Calculated properties

Q: What does r2SCAN+rVV10 give for C8H3ClO3 (P-1)?
A: The distance to the next valence band is 0.08 eV.